## WVSe₄, two-dimensional crystal, at the lattice parameters of NbWSe₄
WC results
calculated band gap: 0.0 eV